| crystal | symmetry | system | method | remark | result |
|---|---|---|---|---|---|
| ZnGaAlS4 | I-4, no. 82 | - | AFQMC on cohesion (against r2SCAN) | - | auxiliary-field quantum Monte Carlo correction to the cohesive energy 0.08 eV atom⁻¹ |
| cobalt oxyfluoride | Pmn21, no. 31 | - | r2SCAN+U | - | formation energy per atom -1.60 eV atom⁻¹ |
| MnSc2Se2S2(211) surface | Imma, no. 74 | - | r²SCAN | - | specific surface energy 0.70 J m⁻² |
| Ac3SiTe2(102) surface | Fddd, no. 70 | - | r2SCAN+rVV10 | - | specific surface energy 0.80 J m⁻² |
| Li2Mn(CO3)(PO4) | P-1, no. 2 | - | PBEsol+DMFT at 600 K, paramagnetic | - | largest unscreened (instantaneous) local moment along one axis within DMFT 4.00 Bohr magnetons; largest dynamically screened local magnetic moment along a single axis in the paramagnetic phase (DMFT) 3.93 Bohr magnetons; charge gap of the paramagnetic DMFT solution 2.0 eV |
| rock-salt gallium nitride | Fm-3m, no. 225 | - | r²SCAN | - | net magnetic moment μ 0.00 μB/atom |
| K2Sn2O3 | I213 | (100) surface | r2SCAN+rVV10 | - | ionisation energy 1.63 eV |
| C20H19O4NS | P1 | - | r2SCAN+D4 | - | ρ 1.41 g/cc; decomposition energy (negative if stable) 191 meV/atom |
| BaRh5As3 | Cmcm, no. 63 | - | r2SCAN+DMFT at 600 K with a fixed double counting | - | share of the density of states projected onto magnetic ions at the poorer gap edge in dynamical mean-field theory (0 if there is no gap or a wide band sets it) 0.00 % |
| KFe2S3 | Cmcm, no. 63 | - | r²SCAN | - | formation energy per atom -0.91 eV atom⁻¹ |
| LiTeO2Br | P21/m, no. 11 | - | HSE06 | - | theoretical Eg^dir 3.84 eV |
| Cu2InAlSe3S | P1, no. 1 | - | r²SCAN | the crystal is unstable | energy to release solid Se 0.68 eV per Se atom |